intermediate along the H₃O⁺-driven acid-hydrolysis pathway for cleaving the Ga-Sb linkage of Ga(OH)₂(H₂O)-SbH₂ (cluster model for GaSb) in aqueous medium, 3 further explicit waters, etchant at 1 mol/L, hydrolysis; at this point: with the bond whole and no new group other than water on the metal
functional: ωB97M-V/SMD//B3LYP-D4
Ga-Sb Wiberg bond order (bond to the leaving group): 0.33
intrinsic atomic orbital charge on the leaving Sb: 0.48 e

second TS in the H₃O⁺-mediated acidic hydrolysis of the Ga-Sb linkage of GaCl₂(H₂O)-SbH₂, a GaSb cluster, in water, 3 further explicit waters, etchant at 1 mol/L, hydrolysis; at this point: Ga-Sb breaks
functional: ωB97M-V/SMD//B3LYP-D4
remark: the vibrations don't confirm a saddle
Ga-Sb Wiberg bond order (bond to the leaving group): 0.19
intrinsic atomic orbital charge on the central Ga: 1.01 e
intrinsic atomic orbital charge on the leaving Sb: 0.41 e

the second transition state in the aqueous cleavage of the Ga-Sb bond of GaCl2(H2O)-SbH2 (a cluster model of GaSb) by H3PO4, 3 further explicit waters, etchant at 1 mol/L, a path on which the metal first binds the new group; at this point: 2 H transfers
functional: ωB97M-V/SMD//B3LYP-D4
Ga-Sb Wiberg bond order (bond to the leaving group): 0.88
intrinsic atomic orbital charge on the central Ga: 0.72 e
intrinsic atomic orbital charge on the leaving Sb: 0.53 e